DFT results

Q: What does optB88-vdW//r²SCAN+rVV10 give for butanethiol adsorbed on amorphous SiO2 with 4.1×10¹⁴ OH/cm² (A = 1.45 nm² per cell) (remark: not checked against measurements; one patch of a glass that a learned potential made; the slab has a lower form)?
A: The molecular adsorption energy (negative if bound) is -1.14 eV.

Q: What does optB88-vdW//r²SCAN+rVV10 give for HfCl4 adsorbed on a full inhibitor layer of acetic acid (bound by AcOH → C2H3O2* + ½ H2; 7.6 per nm²), less one molecule per cell, on clean ruthenium (0001) surface (A = 1.57 nm² per cell) (remark: not checked against measurements; the inhibitors move aside, over an unknown barrier)?
A: The molecular adsorption energy (negative if bound) is -1.09 eV.

Task: estimate the ωB97M-V//r²SCAN+rVV10 result for GeH4 adsorbed on amorphous HfO2 with 6.7×10¹⁴ OH/cm² (A = 1.19 nm² per cell) (remark: not checked against measurements; one patch of a glass that a learned potential made).
Answer: molecular adsorption energy (negative if bound) -0.46 eV

Q: What does optB88-vdW//r²SCAN+rVV10 give for tetrakis(dimethylamido)hafnium adsorbed on a full inhibitor layer of bis(dimethylamino)dimethylsilane (bound by SiMe2(NMe2)2 → SiC4H12N* + C2H6N*; 1.1 per nm²) on bare (100) face of TiN (A = 1.78 nm² per cell) (remark: not checked against measurements)?
A: The molecular adsorption energy (negative if bound) is -1.00 eV.

Q: What does HSE06-D3(BJ)//r²SCAN+rVV10 give for MoO2Cl2 adsorbed on a full inhibitor layer of methanesulfonic acid (bound by MeSO3H + NH2* → CH3SO3* + NH3; 3.4 per nm²), less one molecule per cell, on amorphous Si3N4 surface with 4.3 NH2 nm⁻² and 4.3 NH nm⁻² (A = 1.16 nm² per cell) (remark: not checked against measurements; one patch of a glass that a learned potential made; the slab has a lower form)?
A: The molecular adsorption energy (negative if bound) is -1.21 eV.

Task: estimate the optB88-vdW//r²SCAN+rVV10 result for tricarbonyl(trimethylenemethane)ruthenium adsorbed on a full inhibitor layer of ethanol (bound by EtOH → C2H5O* + ½ H2; 6.7 per nm²), less one molecule per cell, on clean tungsten (110) surface (A = 1.48 nm² per cell) (remark: not checked against measurements; it binds more strongly between the inhibitors; the reference layer relaxed to a lower form).
Answer: molecular adsorption energy (negative if bound) -0.41 eV

Q: What does rev-vdW-DF2//r²SCAN+rVV10 give for Mo(C6H6)2 adsorbed on a full inhibitor layer of bis(dimethylamino)dimethylsilane (bound by SiMe2(NMe2)2 + H* → SiC4H12N* + C2H7N; 1.8 per nm²), less one molecule per cell, on amorphous Al2O3 with 7.2×10¹⁴ OH/cm² (A = 1.11 nm² per cell) (remark: not checked against measurements; a structure isn't fully relaxed; one patch of a glass that a learned potential made; the slab has a lower form)?
A: The molecular adsorption energy (negative if bound) is -0.91 eV.

Task: estimate the rev-vdW-DF2//r²SCAN+rVV10 result for bis(tert-butylimido)bis(dimethylamido)molybdenum adsorbed on a full inhibitor layer of butylphosphonic acid (bound by BuPO3H2 → PC4H10O3* + ½ H2; 5.9 per nm²) on clean molybdenum (110) surface (A = 1.54 nm² per cell) (remark: not checked against measurements).
Answer: molecular adsorption energy (negative if bound) -0.52 eV